First-principles data

LaY₃Al₄O₁₂ in Im3̄m | DFT (r2SCAN) (remark: doubtful: it includes the strain energy of another functional's geometry) | energy of mixing from LaAlO3 and YAlO3 in the Pm-3m structure 3.957 meV/atom
LaY₂Al₃O₉ in P3̄m1 | WC (remark: doubtful: it includes the strain energy of another functional's geometry) | energy of mixing from LaAlO3 and YAlO3 in the Pm-3m structure 3.774 meV/atom